Calculated properties

At the r2SCAN+rVV10 level, amorphous tin gallium indium zinc oxide (Ga/(Sn+Ga+In+Zn) = 0.29, In/(Sn+Ga+In+Zn) = 0.15, Zn/(Sn+Ga+In+Zn) = 0.14) (remark: a learned potential made the glass) shows an electronic contribution to the dielectric constant of 4.13 and a zero-frequency dielectric constant of 14.6.